Calculated properties

Task: estimate the M06-SX result for RbLiCdS2 (space group I-4m2).
Answer: theoretical smallest direct gap 3.165 eV

Task: estimate the hybrid DFT (HSE06) result for the strontium calcium selenide Sr₂CaSe₃ (space group P-3m1, no. 164).
Answer: theoretical smallest direct gap 3.825 eV

Task: estimate the HSE06+D3 result for hexagonal mercuric oxide (+2.4% uniaxial strain along [0001]) (remark: doubtful: two programs disagree under rVV10).
Answer: theoretical smallest direct gap 2.847 eV

Task: estimate the evGW@r2SCAN result for the calcium aluminum titanium oxide CaAl₂TiO₆ (space group R3, no. 146).
Answer: theoretical smallest direct gap 6.919 eV